First-principles data

GeV2S7 in P1 was studied in r2SCAN+rVV10 (remark: the magnetic order is undecided), where its net spin moment equals 0.20 μB per atom.
KCuMnF6 in P4_2/mmc was studied in r2SCAN+U, where its net spin moment equals 0.33 μB per atom.